Within EAM (force field), Mo1 Ti1 (No. 65) (uniaxial strain ε = +0.5% along [010]) (remark: doubtful: it relaxed to a cell whose proportions differ from the given one's by over 8%) is found to have a strain energy per atom of 0.282 meV per atom and a uniaxial stress (+ tensile, − compressive) of 1.096 GPa. A two-dimensional structure of S4 Se2 W3 (-1.5% uniaxial strain along the shortest lattice vector) was studied in PET-OMAD-S (machine-learned potential), where its strain energy per atom equals 2.485 meV per atom and its uniaxial membrane stress (negative in compression) equals -1.899 N/m. Cs2 I6 Sn1 (No. 225) (uniaxial strain ε = +2% along [111]) was studied in PET-OMat-S (machine-learned potential), where its strain energy per atom equals 0.472 meV per atom and its uniaxial stress (+ tensile, − compressive) equals 0.180 GPa. Within MACE-MPA-0 (machine-learned potential), Rh5 Ti3 (No. 55) ([100]–[001] shear strain: +2.25%) is found to have a strain energy per atom of 2.050 meV per atom and a shear component of the stress tensor of 1.990 GPa. Within DFT (r2SCAN), ZnCd5Te6 (P31m) (+2% biaxial strain in the (0001) plane) is found to have a strain energy per atom of 5.737 meV per atom and a mean in-plane stress σ_∥ (positive = tensile) of 1.450 GPa. Within DFT (r2SCAN), Ge2 O8 Ti1 Zr1 (No. 3) ((001) in-plane biaxial strain of -1.5%) is found to have a strain energy per atom of 4.853 meV per atom and a mean in-plane stress σ_∥ (positive = tensile) of -4.229 GPa. Within DFT (PBEsol), α-LiGaO2 (uniaxial strain ε = +2.4% along [11-20]) is found to have a strain energy per atom of 4.033 meV per atom and a uniaxial stress (+ tensile, − compressive) of 6.251 GPa. C6 Si5 Sn1 (No. 156) ((0001) in-plane biaxial strain of -2.4%) was studied in PBE+D3 (remark: doubtful: it includes the strain energy of another functional's geometry), where its strain energy per atom equals 19.10 meV per atom. Within MACE-MPA-0 (machine-learned potential), AlB2-type HfB2 ((0001) in-plane biaxial strain of +0.8%) is found to have a strain energy per atom of 2.149 meV per atom and a mean in-plane stress σ_∥ (positive = tensile) of 4.302 GPa. Lu1 O6 Y3 (No. 146) (biaxially strained by +3.6% in the (0001) plane, cell otherwise fixed) was studied in DFT (PBE) (remark: doubtful), where its strain energy per atom equals 40.60 meV per atom. Within WC, ordered W0.75Mo0.25O3 (No. 25) (biaxially strained by -2.4% in the (001) plane, cell otherwise fixed) is found to have a strain energy per atom of 27.25 meV per atom and a mean in-plane stress σ_∥ (positive = tensile) of -13.58 GPa. Within DFT (PBEsol), Cd1 Na2 Se4 Sn1 (No. 12) (biaxially strained by -2.25% in the (010) plane, cell otherwise fixed) is found to have a strain energy per atom of 7.926 meV per atom and a mean in-plane stress σ_∥ (positive = tensile) of -2.384 GPa. Ag1 Al1 F5 K1 (No. 47) ([001]–[100] shear strain: +1.12%) was studied in PET-OMAD-S+D3(BJ) (machine-learned potential), where its strain energy per atom equals 0.099 meV per atom and its shear component of the stress tensor equals 0.200 GPa. Within r²SCAN+D3(BJ), Se7 Te5 (No. 1) ((001) in-plane biaxial strain of -2%) (remark: doubtful: it relaxed to a cell whose proportions differ from the given one's by over 8%) is found to have a strain energy per atom of 2.978 meV per atom and a mean in-plane stress σ_∥ (positive = tensile) of -0.752 GPa. Hf3 S2 Se3 Te1 (No. 156) (biaxially strained by +2.4% in the (0001) plane, cell otherwise fixed) was studied in r²SCAN+D3(BJ), where its strain energy per atom equals 12.34 meV per atom and its mean in-plane stress σ_∥ (positive = tensile) equals 3.220 GPa. Within DFT (PBEsol), ordered Hf0.75Zr0.25O2 (No. 111) ((001) in-plane biaxial strain of +2%) is found to have a strain energy per atom of 15.21 meV per atom and a mean in-plane stress σ_∥ (positive = tensile) of 11.29 GPa. Bi7 Sb1 (No. 160) (uniaxial strain ε = -1% along [0001]) was studied in BLYP (remark: doubtful: it relaxed to a cell whose proportions differ from the given one's by over 8%), where its strain energy per atom equals 0.078 meV per atom and its uniaxial stress (+ tensile, − compressive) equals -0.071 GPa. Hf1 O4 Sn1 (No. 65) (uniaxial strain ε = -1.5% along [010]) was studied in PET-MAD-S 1.6 (machine-learned potential), where its strain energy per atom equals 3.663 meV per atom and its uniaxial stress (+ tensile, − compressive) equals -6.430 GPa. Co2 Ni1 Pt1 (No. 12) ((001) in-plane biaxial strain of +2.4%) was studied in EAM (force field), where its strain energy per atom equals 6.896 meV per atom and its mean in-plane stress σ_∥ (positive = tensile) equals 3.667 GPa. Within revPBE, a two-dimensional structure of Pt1 Se2 (biaxial in-plane strain ε = +4.8%) is found to have a strain energy per atom of 47.77 meV per atom and an average in-plane stress (tensile positive) of 3.499 N/m. Within MACE-MPA-0 (machine-learned potential), RuCoNiSi6 (P3m1) (+1% biaxial strain in the (0001) plane) is found to have a strain energy per atom of 1.643 meV per atom and a mean in-plane stress σ_∥ (positive = tensile) of 1.899 GPa. In1 Sb1 ((001) in-plane biaxial strain of +1.5%) was studied in PET-OMat-S (machine-learned potential), where its strain energy per atom equals 1.874 meV per atom and its mean in-plane stress σ_∥ (positive = tensile) equals 0.561 GPa. Ni3 Pd1 (No. 123) (uniaxial strain ε = -2.4% along [110]) was studied in MEAM (force field), where its strain energy per atom equals 2.928 meV per atom and its uniaxial stress (+ tensile, − compressive) equals -3.165 GPa. orthorhombic FeS2 ((001) in-plane biaxial strain of +2%) was studied in DFT (PBE), where its strain energy per atom equals 10.72 meV per atom and its mean in-plane stress σ_∥ (positive = tensile) equals 6.263 GPa. Co1 Fe3 Ni1 Pd1 (No. 38) (uniaxial strain ε = +1.5% along [001]) was studied in EAM (force field), where its strain energy per atom equals 0.426 meV per atom and its uniaxial stress (+ tensile, − compressive) equals 0.798 GPa. Within DFT (PBE), Ge3Si7 (Cm) (-2.4% uniaxial strain along [010], other dimensions held) is found to have a strain energy per atom of 6.579 meV per atom and a uniaxial stress (+ tensile, − compressive) of -4.194 GPa. Within WC, As1 Br1 Ni2 (No. 115) (uniaxial strain ε = +3.6% along [100]) is found to have a strain energy per atom of 5.015 meV per atom and a uniaxial stress (+ tensile, − compressive) of 2.619 GPa. Within DFT (r2SCAN), K1 La1 O6 Sn2 (No. 123) ((001) in-plane biaxial strain of +0.8%) is found to have a strain energy per atom of 1.517 meV per atom and a mean in-plane stress σ_∥ (positive = tensile) of 2.603 GPa. CsGaS2-mC16 (No. 15) ((001) in-plane biaxial strain of -2.4%) was studied in DFT-LDA (remark: doubtful: it includes the strain energy of another functional's geometry), where its strain energy per atom equals -11.46 meV per atom. Within PET-OMAD-S (machine-learned potential), BaSrHf2O6 (Pmm2) (+1.2% uniaxial strain along [001]) is found to have a strain energy per atom of 1.348 meV per atom and a uniaxial stress (+ tensile, − compressive) of 2.544 GPa. TaMoS2Se2 (P-6m2) (+3% biaxial strain in the (0001) plane, other dimensions held) was studied in PBE+D3(BJ), where its strain energy per atom equals 23.79 meV per atom and its mean in-plane stress σ_∥ (positive = tensile) equals 6.503 GPa. cassiterite (SnO2) (uniaxial strain ε = -0.75% along [100]) was studied in DFT (PBEsol), where its strain energy per atom equals 0.261 meV per atom and its uniaxial stress (+ tensile, − compressive) equals -0.836 GPa.